DFT results

1. AsP3O4F4 (P1): r²SCAN+D3(BJ) (remark: without LO-TO splitting) ω_max(Γ) 931 cm⁻¹
2. V5Mo (P-3m1), +1.2% biaxial strain in the (0001) plane: HSE06 (remark: without LO-TO splitting) ω_max(Γ) 293 cm⁻¹